Calculated properties

barium copper zinc antimonide (Ba3Cu2Zn2Sb4) (P-3m1, no. 164)
functional: r²SCAN+rVV10
average volume of barium atoms by Bader partitioning: 28.1 Å^3
average volume of copper atoms by Bader partitioning: 20.4 Å^3
average volume of zinc atoms by Bader partitioning: 18.8 Å^3
average volume of antimony atoms by Bader partitioning: 38.1 Å^3

La-Mg-Ru compound LaMgRu (Cmce, no. 64)
functional: r2SCAN
average volume of lanthanum atoms by Bader partitioning: 26.2 Å^3
average volume of magnesium atoms by Bader partitioning: 9.4 Å^3
average volume of ruthenium atoms by Bader partitioning: 36.6 Å^3